According to r2SCAN+rVV10, the (100) surface of monoclinic CoNiInSb (space group P2₁, #4) (14.6 Å thick) has a calculated VBM–CBM gap of 0.00 eV.

At the hybrid DFT (HSE06) level, Va_Cu× (next to 6 Ca and 3 Mg) in trigonal CaMgCu (space group P31m, #157) (calculated in a cell of 27 atoms) shows an average DOS within approximately ±0.4 eV of the Fermi level of 0.512 states/eV per atom.

According to DFT-PBEsol, Mo_V (6-fold site) in hexagonal NbV₂ (space group P6₃/mmc, #194) (4.17% Mo-doped) has an average DOS within approximately ±0.4 eV of the Fermi level of 0.972 states/eV per atom.

According to DFT (LDA), Cu_Ag× in tetragonal AgCuZn₂ (space group I4̄m2, #119) (calculated in a cell of 36 atoms) has an average DOS within approximately ±0.4 eV of the Fermi level of 0.214 states/eV per atom.

According to DFT-PBEsol, Te_P (site 5 of 5) in rhombohedral InGa₂B₂P₅ (space group R3m, #160) (1-in-15 replacement) has a substitutional energy of 1.82 eV.

At the DFT-PBEsol level, Va_Al× (site 2 of 6) in trigonal Al₃PSb₂ (space group P3m1, #156) (36-atom supercell, referenced to the pure elements) shows a ΔEf of 3.34 eV.

At the SCAN+rVV10 level, the (001) surface of orthorhombic CaRhSn₂ (space group Cmcm, #63) (3.7 Å thick) (remark: doubtful: it includes the strain energy of another functional's geometry) shows a surface formation energy of 1.24 J m-2.

According to r2SCAN+D3(BJ)-ATM, the (100) surface of tetragonal ZrNbGa (space group P4/nmm, #129) (9.6 Å thick) has an E_vac − EF of 3.73 eV.

At the hybrid DFT (HSE06) level, a neutral Ti vacancy (next to 5 Nb and 5 Ti) in Ti3Nb2 (space group I4/mmm) (25-atom cell) shows an average DOS within approximately ±0.4 eV of the Fermi level of 0.978 states/eV per atom.

According to r2SCAN+SOC, Cu_Ta× in tetragonal TaCu₃Zn₂ (space group P4/mmm, #123) (24-atom supercell, referenced to the pure elements) (remark: doubtful) has a ΔEf of 0.91 eV.

At the DFT-PBEsol level, Cd_In in rhombohedral ordered In₀.₅Ga₀.₅P (space group R3̄m, #166) (1-in-8 replacement) (remark: doubtful: the moment doesn't fit the electron count, so bands are partly filled on this k-mesh) shows a net magnetic moment of the simulation cell (spin only) of 0.554 μ_B and a highest spin magnetic moment among all atomic sites of 0.047 μ_B.

According to HISS, the (010) surface of double perovskite LiLa₂NbO₆ (5.8 Å thick) has a calculated Eg^dir of 5.341 eV.

At the DFT-PBEsol level, the (010) surface of orthorhombic P₄N₆O (space group Pnnm, #58) (10.3 Å thick) shows an E_vac − E_VBM of 6.62 eV.

At the hybrid DFT (HSE06) level, Va_S× (site 2 of 3) in monoclinic Li₅AlS₄ (space group P2₁/m, #11) (calculated in a cell of 40 atoms) shows a calculated largest energy gap near the Fermi level of 3.163 eV and a calculated ε(lowest unoccupied) − ε(highest occupied) of 3.163 eV.

At the PET-MAD-S 1.6 (machine-learned potential) level, trigonal SrLaCu₂As₂ (space group P3̄m1, #164) shows a Voigt–Reuss–Hill shear modulus of 42.51 GPa, an aggregate Young's modulus Y (VRH) of 105.3 GPa, a second-order elastic constant C11 of 144.2 GPa, a second-order elastic constant C12 of 45.26 GPa, a second-order elastic constant C13 of 36.79 GPa and a second-order elastic constant C33 of 93.24 GPa.

At the DFT-PBEsol level, a neutral Ge-on-Sc antisite (8-fold site) in Sc3Ge4 (space group Cmcm) (42-atom cell) shows an average DOS within approximately ±0.4 eV of the Fermi level of 0.391 states/eV per atom.